Relaxed structures from a DFT study of Ge at the Σ9 (221)[1-10] symmetric tilt grain boundary in bcc Mo

They can include metastable forms and reference structures, such as a clean host or a free molecule. Learned potentials proposed many of the starting structures, and made any amorphous part.

A periodic cell (GeMo143), relaxed in r2SCAN with the first 21 atoms held:
144
Lattice="6.6838 6.6838 0 -6.6838 6.6838 0 0 0 25.7116" pbc="T T T"
Mo -2.228 5.874 0.525
Mo 2.228 5.874 0.525
Mo 0 12.558 0.525
Mo 0 4.36 0.55
Mo -2.228 11.044 0.55
Mo 2.228 11.044 0.55
Mo -2.228 2.847 0.97
Mo 2.228 2.847 0.97
Mo 0 9.531 0.97
Mo 0 1.44 1.784
Mo -2.228 8.124 1.784
Mo 2.228 8.124 1.784
Mo -2.228 5.255 23.908
Mo 2.228 5.255 23.908
Mo 0 11.939 23.908
Mo -4.456 6.87 24.622
Mo 0 6.87 24.622
Mo 4.456 6.87 24.622
Mo 0 1.664 24.924
Mo -2.228 8.348 24.924
Mo 2.228 8.348 24.924
Mo -4.455 6.612 2.277
Mo 0 6.614 2.275
Mo 4.455 6.613 2.274
Mo -2.227 5.049 2.836
Mo 2.228 5.05 2.837
Mo -0.002 11.732 2.836
Mo 0.001 3.602 3.248
Mo -2.229 10.286 3.248
Mo 2.228 10.286 3.247
Mo -4.456 8.805 3.802
Mo -0.001 8.805 3.802
Mo 4.457 8.804 3.802
Mo 0 0.651 4.363
Mo -2.229 7.335 4.364
Mo 2.226 7.335 4.362
Mo -4.456 5.834 4.869
Mo 0 5.833 4.873
Mo 4.456 5.834 4.873
Mo -2.228 4.342 5.388
Mo 2.228 4.344 5.388
Mo -0.001 11.027 5.388
Mo 0.002 2.859 5.915
Mo -2.231 9.543 5.915
Mo 2.228 9.541 5.912
Mo -4.456 8.061 6.438
Mo -0.003 8.059 6.435
Mo 4.456 8.059 6.434
Mo -2.23 6.57 6.971
Mo 2.228 6.567 6.971
Mo 0.001 13.254 6.97
Mo -4.455 5.085 7.5
Mo 0.003 5.086 7.496
Mo 4.454 5.086 7.497
Mo -2.222 3.593 8.001
Mo 2.228 3.598 8.016
Mo -0.007 10.276 8.001
Mo 0.001 2.119 8.532
Mo -2.23 8.803 8.533
Mo 2.228 8.8 8.516
Mo -4.456 7.314 9.069
Mo -0.006 7.304 9.069
Mo 4.462 7.304 9.07
Mo -2.223 5.824 9.586
Mo 2.228 5.836 9.594
Mo -0.005 12.507 9.586
Mo 2.228 11.033 10.087
Mo -0.01 4.358 10.161
Mo -2.219 11.042 10.162
Mo -2.237 2.863 10.62
Mo 2.227 2.88 10.639
Mo 0.008 9.547 10.62
Mo 2.228 8.106 11.031
Mo -0.005 1.455 11.056
Mo -2.221 8.138 11.056
Mo -4.456 6.544 11.68
Mo -0.021 6.505 11.756
Mo 4.477 6.505 11.757
Mo -2.27 5.016 12.073
Mo 2.228 5.051 12.076
Mo 0.041 11.701 12.071
Mo 0.021 0.794 13.373
Mo -2.217 2.304 13.399
Mo 2.228 2.317 13.408
Mo -2.249 7.476 13.373
Mo 2.227 7.535 13.381
Mo -0.014 8.986 13.398
Mo 0.011 3.821 13.845
Mo -2.24 10.505 13.848
Ge 2.227 10.536 13.906
Mo 2.227 5.24 14.634
Mo -2.205 5.229 14.685
Mo -0.025 11.915 14.682
Mo -4.457 6.734 15.14
Mo -0.006 6.743 15.128
Mo 4.461 6.744 15.128
Mo 0.008 1.623 15.689
Mo -2.237 8.307 15.689
Mo 2.227 8.3 15.726
Mo -2.231 3.063 16.132
Mo 2.227 3.069 16.115
Mo 0.002 9.746 16.131
Mo -4.457 4.553 16.685
Mo 0.013 4.554 16.666
Mo 4.443 4.554 16.666
Mo -2.219 6.022 17.235
Mo 2.227 6.03 17.212
Mo -0.012 12.706 17.234
Mo -4.457 7.524 17.73
Mo -0.009 7.523 17.739
Mo 4.463 7.523 17.738
Mo -0.005 2.334 18.246
Mo -2.226 9.018 18.246
Mo 2.227 9.012 18.27
Mo -2.224 3.819 18.787
Mo 2.228 3.812 18.785
Mo -0.005 10.502 18.787
Mo -4.457 5.302 19.302
Mo 0.006 5.303 19.299
Mo 4.448 5.303 19.299
Mo 0.001 0.111 19.837
Mo -2.231 6.795 19.837
Mo 2.227 6.793 19.838
Mo -4.456 8.279 20.356
Mo -0.003 8.277 20.362
Mo 4.458 8.277 20.361
Mo -0.002 3.088 20.876
Mo -2.228 9.772 20.877
Mo 2.227 9.773 20.878
Mo -2.229 4.565 21.389
Mo 2.227 4.563 21.393
Mo -0.001 11.249 21.39
Mo -4.457 6.066 21.943
Mo -0.001 6.065 21.94
Mo 4.455 6.065 21.94
Mo 0 0.859 22.449
Mo -2.231 7.543 22.448
Mo 2.227 7.542 22.449
Mo -2.229 2.34 23.016
Mo 2.227 2.342 23.014
Mo 0 9.024 23.017
Mo -0.002 3.825 23.497
Mo -2.229 10.51 23.497
Mo 2.228 10.51 23.495

A slab (GeMo143), relaxed in r2SCAN with the first 21 atoms held:
144
Lattice="6.6838 6.6838 0 -6.6838 6.6838 0 0 0 37.46" pbc="T T F"
Mo -2.228 5.254 17.166
Mo 2.228 5.254 17.166
Mo 0 11.938 17.166
Mo -4.456 6.879 17.912
Mo 0 6.879 17.912
Mo 4.456 6.879 17.912
Mo 0 1.674 18.195
Mo -2.228 8.359 18.195
Mo 2.228 8.358 18.195
Mo 0 4.345 19.529
Mo -2.228 5.859 19.489
Mo 2.228 5.86 19.489
Mo -2.228 11.029 19.529
Mo 2.228 11.029 19.529
Mo 0 12.543 19.489
Mo -2.228 2.831 19.951
Mo 2.228 2.831 19.951
Mo 0 9.515 19.951
Mo 0 1.417 20.765
Mo -2.228 8.102 20.765
Mo 2.228 8.101 20.765
Ge 2.228 7.648 6.443
Mo 0.026 0.924 6.504
Mo -2.254 7.607 6.504
Mo 2.228 2.333 6.964
Mo -2.145 2.359 6.966
Mo -0.082 9.043 6.966
Mo 0.002 3.872 7.422
Mo 2.228 10.484 7.417
Mo -2.229 10.556 7.422
Mo 2.228 5.306 7.847
Mo -2.22 5.324 7.859
Mo -0.008 12.008 7.859
Mo -4.456 6.756 8.304
Mo 0.041 6.803 8.272
Mo 4.415 6.803 8.272
Mo 0.005 1.583 8.88
Mo -2.232 8.267 8.88
Mo 2.228 8.304 8.971
Mo 2.228 3.049 9.419
Mo -2.213 3.068 9.413
Mo -0.014 9.752 9.413
Mo -4.456 4.551 9.905
Mo -0.001 4.555 9.915
Mo 4.458 4.555 9.915
Mo -2.216 6.043 10.438
Mo -0.012 12.726 10.438
Mo 2.228 6.04 10.455
Mo -4.456 7.524 10.981
Mo -0.002 7.531 10.972
Mo 4.458 7.531 10.972
Mo 0.003 2.342 11.539
Mo -2.23 9.026 11.539
Mo 2.228 9.027 11.531
Mo 2.228 3.831 12.045
Mo -2.23 3.829 12.054
Mo 0.002 10.512 12.054
Mo -4.456 5.317 12.555
Mo 0 5.322 12.563
Mo 4.456 5.322 12.563
Mo -0.002 0.121 13.101
Mo -2.225 6.804 13.101
Mo 2.228 6.801 13.095
Mo -4.456 8.28 13.629
Mo 0.001 8.284 13.625
Mo 4.455 8.284 13.625
Mo 0.001 3.092 14.13
Mo -2.229 9.776 14.13
Mo 2.228 9.777 14.141
Mo -2.229 4.566 14.647
Mo 2.228 4.565 14.647
Mo 0.001 11.25 14.647
Mo -4.456 6.061 15.195
Mo 0.002 6.059 15.199
Mo 4.454 6.059 15.199
Mo -0.001 0.855 15.71
Mo -2.227 7.539 15.711
Mo 2.228 7.543 15.713
Mo -2.224 2.338 16.272
Mo 2.228 2.337 16.266
Mo -0.003 9.022 16.272
Mo 0 3.827 16.748
Mo -2.228 10.511 16.747
Mo 2.228 10.511 16.746
Mo -4.455 6.591 21.269
Mo 0.001 6.591 21.269
Mo 4.457 6.591 21.269
Mo -2.227 5.027 21.813
Mo 2.229 5.026 21.813
Mo 0.001 11.71 21.813
Mo 0.001 3.575 22.231
Mo -2.227 10.259 22.231
Mo 2.229 10.259 22.23
Mo -4.455 8.779 22.796
Mo 0.001 8.779 22.796
Mo 4.457 8.779 22.796
Mo 0.001 0.63 23.349
Mo -2.226 7.314 23.349
Mo 2.23 7.314 23.349
Mo -4.454 5.812 23.847
Mo 0.002 5.811 23.847
Mo 4.457 5.811 23.847
Mo -2.226 4.326 24.363
Mo 2.23 4.326 24.363
Mo 0.002 11.01 24.363
Mo 0.002 2.849 24.899
Mo -2.226 9.533 24.899
Mo 2.23 9.533 24.899
Mo -4.454 8.043 25.413
Mo 0.002 8.043 25.413
Mo 4.458 8.043 25.413
Mo -2.225 6.55 25.931
Mo 2.23 6.55 25.931
Mo 0.002 13.234 25.931
Mo -4.453 5.062 26.486
Mo 0.002 5.062 26.486
Mo 4.458 5.062 26.486
Mo -2.225 3.571 27.018
Mo 2.231 3.571 27.018
Mo 0.003 10.255 27.018
Mo 0.003 2.083 27.55
Mo -2.225 8.767 27.55
Mo 2.231 8.766 27.55
Mo -4.453 7.272 28.061
Mo 0.003 7.272 28.061
Mo 4.459 7.272 28.061
Mo -2.225 5.796 28.596
Mo 2.231 5.796 28.596
Mo 0.003 12.48 28.596
Mo 0.003 4.315 29.167
Mo -2.225 10.998 29.167
Mo 2.231 10.998 29.167
Mo -2.225 2.857 29.606
Mo 2.231 2.857 29.606
Mo 0.003 9.541 29.606
Mo 0.003 1.39 30.042
Mo -2.225 8.073 30.042
Mo 2.231 8.073 30.042
Mo -4.453 6.562 30.512
Mo 0.003 6.562 30.512
Mo 4.459 6.562 30.512
Mo -2.225 5.135 30.969
Mo 2.231 5.135 30.969
Mo 0.003 11.819 30.969

A slab (GeMo143), relaxed in r2SCAN with the first 21 atoms held:
144
Lattice="6.6838 6.6838 0 -6.6838 6.6838 0 0 0 37.46" pbc="T T F"
Mo -2.228 5.254 17.166
Mo 2.228 5.254 17.166
Mo 0 11.938 17.166
Mo -4.456 6.879 17.912
Mo 0 6.879 17.912
Mo 4.456 6.879 17.912
Mo 0 1.674 18.195
Mo -2.228 8.359 18.195
Mo 2.228 8.358 18.195
Mo 0 4.345 19.529
Mo -2.228 5.859 19.489
Mo 2.228 5.86 19.489
Mo -2.228 11.029 19.529
Mo 2.228 11.029 19.529
Mo 0 12.543 19.489
Mo -2.228 2.831 19.951
Mo 2.228 2.831 19.951
Mo 0 9.515 19.951
Mo 0 1.417 20.765
Mo -2.228 8.102 20.765
Mo 2.228 8.101 20.765
Mo 0 0.931 6.495
Mo -2.228 7.615 6.495
Mo 2.228 7.615 6.495
Mo -2.228 2.352 6.952
Mo 2.228 2.352 6.952
Mo 0 9.036 6.952
Mo 0 3.867 7.425
Mo -2.227 10.55 7.425
Mo 2.228 10.55 7.425
Mo -2.228 5.332 7.859
Mo 2.228 5.332 7.859
Mo 0 12.016 7.859
Mo -4.455 6.793 8.3
Mo 0 6.794 8.3
Mo 4.456 6.794 8.3
Mo 0 1.59 8.869
Mo -2.228 8.274 8.869
Mo 2.228 8.274 8.869
Mo -2.228 3.067 9.407
Mo 2.228 3.067 9.407
Mo 0 9.751 9.407
Mo -4.456 4.558 9.912
Mo 0 4.558 9.912
Mo 4.456 4.558 9.912
Mo -2.228 6.051 10.451
Mo 2.228 6.051 10.451
Mo 0 12.735 10.451
Mo -4.456 7.54 10.979
Mo 0 7.54 10.978
Mo 4.456 7.54 10.978
Mo 0 2.345 11.539
Mo -2.228 9.029 11.539
Mo 2.228 9.029 11.539
Mo -2.228 3.834 12.052
Mo 2.228 3.834 12.051
Mo 0 10.518 12.052
Mo -4.456 5.327 12.561
Mo 0 5.327 12.561
Mo 4.456 5.327 12.561
Mo 0 0.124 13.1
Mo -2.228 6.808 13.1
Mo 2.228 6.807 13.1
Mo -4.456 8.285 13.628
Mo 0.001 8.285 13.628
Mo 4.456 8.285 13.628
Mo 0 3.094 14.13
Mo -2.228 9.778 14.13
Mo 2.228 9.778 14.13
Mo -2.228 4.568 14.646
Mo 2.228 4.568 14.646
Mo 0 11.252 14.646
Mo -4.456 6.06 15.197
Mo 0 6.059 15.197
Mo 4.456 6.059 15.197
Mo 0 0.858 15.712
Mo -2.228 7.542 15.712
Mo 2.228 7.542 15.713
Mo -2.228 2.338 16.265
Mo 2.228 2.338 16.267
Mo 0 9.022 16.265
Mo 0 3.828 16.75
Mo -2.228 10.512 16.75
Mo 2.228 10.511 16.751
Mo -4.455 6.587 21.271
Mo -0.001 6.591 21.272
Mo 4.457 6.591 21.272
Mo -2.229 5.023 21.811
Mo 2.229 5.027 21.81
Mo 0.003 11.706 21.811
Mo 0.001 3.574 22.233
Mo -2.227 10.258 22.234
Mo 2.229 10.256 22.233
Mo -4.455 8.782 22.782
Mo 0.001 8.776 22.796
Mo 4.457 8.776 22.796
Mo 0.003 0.629 23.356
Mo -2.228 7.313 23.356
Mo 2.229 7.312 23.352
Mo -4.454 5.811 23.849
Mo 0.002 5.806 23.844
Mo 4.456 5.806 23.844
Mo -2.224 4.32 24.363
Mo 2.229 4.323 24.367
Mo 0 11.003 24.363
Mo 0.004 2.844 24.901
Mo -2.228 9.528 24.901
Mo 2.23 9.528 24.906
Mo -4.454 8.038 25.418
Mo 0.009 8.04 25.419
Mo 4.45 8.04 25.419
Mo -2.217 6.545 25.92
Mo 2.23 6.537 25.933
Mo -0.007 13.229 25.92
Mo -4.454 5.057 26.471
Mo -0.005 5.055 26.496
Mo 4.465 5.055 26.496
Mo -2.228 3.562 27.023
Mo 2.23 3.564 27.031
Mo 0.005 10.246 27.023
Mo -0.008 2.078 27.544
Mo -2.215 8.762 27.544
Mo 2.23 8.764 27.558
Mo -4.454 7.284 27.983
Mo 0.015 7.265 28.067
Mo 4.445 7.265 28.067
Mo -2.26 5.806 28.582
Mo 2.231 5.769 28.594
Mo 0.037 12.49 28.582
Mo -0.016 4.292 29.183
Mo -2.207 10.976 29.183
Mo 2.23 10.998 29.179
Mo 2.231 2.805 29.605
Mo -2.24 2.857 29.627
Mo 0.017 9.541 29.626
Mo -0.019 1.362 30.011
Mo -2.203 8.046 30.011
Mo 2.231 8.082 30.068
Mo 0.024 6.532 30.512
Mo 4.437 6.532 30.512
Ge -4.452 6.693 30.691
Mo -2.228 5.17 30.936
Mo 0.007 11.854 30.935
Mo 2.231 5.117 30.964

A slab (GeMo143), relaxed in r2SCAN with the first 21 atoms held:
144
Lattice="6.6838 6.6838 0 -6.6838 6.6838 0 0 0 37.46" pbc="T T F"
Mo -2.228 5.254 17.166
Mo 2.228 5.254 17.166
Mo 0 11.938 17.166
Mo -4.456 6.879 17.912
Mo 0 6.879 17.912
Mo 4.456 6.879 17.912
Mo 0 1.674 18.195
Mo -2.228 8.359 18.195
Mo 2.228 8.358 18.195
Mo 0 4.345 19.529
Mo -2.228 5.859 19.489
Mo 2.228 5.86 19.489
Mo -2.228 11.029 19.529
Mo 2.228 11.029 19.529
Mo 0 12.543 19.489
Mo -2.228 2.831 19.951
Mo 2.228 2.831 19.951
Mo 0 9.515 19.951
Mo 0 1.417 20.765
Mo -2.228 8.102 20.765
Mo 2.228 8.101 20.765
Mo 0 0.93 6.494
Mo -2.228 7.614 6.494
Mo 2.228 7.614 6.494
Mo -2.228 2.351 6.952
Mo 2.228 2.351 6.952
Mo 0 9.035 6.952
Mo 0 3.866 7.424
Mo -2.228 10.55 7.424
Mo 2.228 10.55 7.424
Mo -2.228 5.332 7.858
Mo 2.228 5.332 7.858
Mo 0 12.016 7.858
Mo -4.456 6.793 8.299
Mo 0 6.793 8.299
Mo 4.456 6.793 8.299
Mo 0 1.589 8.868
Mo -2.228 8.273 8.868
Mo 2.228 8.273 8.868
Mo -2.228 3.067 9.406
Mo 2.228 3.067 9.406
Mo 0 9.751 9.406
Mo -4.456 4.558 9.911
Mo 0 4.558 9.911
Mo 4.456 4.558 9.911
Mo -2.228 6.051 10.45
Mo 2.228 6.051 10.45
Mo 0 12.734 10.45
Mo -4.456 7.54 10.977
Mo 0 7.54 10.977
Mo 4.456 7.54 10.977
Mo 0 2.345 11.538
Mo -2.228 9.029 11.538
Mo 2.228 9.029 11.538
Mo -2.228 3.834 12.051
Mo 2.228 3.834 12.051
Mo 0 10.518 12.051
Mo -4.456 5.327 12.559
Mo 0 5.327 12.559
Mo 4.456 5.327 12.559
Mo 0 0.124 13.098
Mo -2.228 6.807 13.098
Mo 2.228 6.808 13.098
Mo -4.456 8.285 13.627
Mo 0 8.284 13.627
Mo 4.456 8.284 13.627
Mo 0 3.094 14.129
Mo -2.228 9.778 14.129
Mo 2.228 9.778 14.129
Mo -2.228 4.568 14.644
Mo 2.228 4.569 14.644
Mo 0 11.252 14.644
Mo -4.456 6.059 15.197
Mo 0 6.059 15.197
Mo 4.456 6.059 15.197
Mo 0 0.858 15.712
Mo -2.228 7.542 15.712
Mo 2.228 7.542 15.712
Mo -2.227 2.339 16.264
Mo 2.228 2.338 16.264
Mo 0 9.023 16.264
Mo 0 3.827 16.748
Mo -2.228 10.512 16.748
Mo 2.228 10.512 16.747
Mo -4.456 6.595 21.266
Mo 0 6.592 21.265
Mo 4.456 6.592 21.265
Mo -2.229 5.027 21.815
Mo 2.228 5.025 21.813
Mo 0.002 11.711 21.815
Mo 0.001 3.575 22.231
Mo -2.229 10.259 22.231
Mo 2.228 10.261 22.223
Mo -4.456 8.777 22.797
Mo 0.002 8.78 22.799
Mo 4.454 8.78 22.799
Mo -0.001 0.628 23.347
Mo -2.226 7.312 23.347
Mo 2.228 7.314 23.347
Mo -0.002 5.808 23.844
Mo 4.459 5.808 23.844
Mo -4.455 5.807 23.852
Mo -2.231 4.323 24.362
Mo 2.228 4.325 24.365
Mo 0.004 11.007 24.362
Mo 0.006 2.845 24.901
Mo -2.233 9.529 24.901
Mo 2.228 9.526 24.91
Mo -4.455 8.033 25.412
Mo -0.004 8.041 25.408
Mo 4.461 8.041 25.408
Mo -2.221 6.548 25.942
Mo 2.228 6.547 25.915
Mo -0.006 13.232 25.942
Mo -4.455 5.058 26.488
Mo -0.003 5.059 26.485
Mo 4.46 5.059 26.485
Mo -2.22 3.564 27.023
Mo 2.229 3.572 27.023
Mo -0.007 10.248 27.023
Mo 2.229 8.77 27.505
Mo 0.012 2.084 27.552
Mo -2.239 8.768 27.552
Mo -4.455 7.257 28.055
Mo 0.015 7.281 28.052
Mo 4.442 7.281 28.052
Mo -2.24 5.786 28.598
Mo 2.229 5.823 28.566
Mo 0.014 12.47 28.598
Mo 0.007 4.319 29.16
Mo 2.229 10.94 29.153
Mo -2.233 11.003 29.16
Mo -2.197 2.854 29.616
Mo 2.229 2.874 29.633
Mo -0.029 9.538 29.616
Mo 0.026 1.397 30.039
Mo -2.252 8.081 30.039
Ge 2.229 8.144 30.258
Mo -4.455 6.553 30.516
Mo -0.033 6.575 30.472
Mo 4.49 6.575 30.472
Mo 2.229 5.283 30.926
Mo -2.239 5.136 30.971
Mo 0.013 11.82 30.971
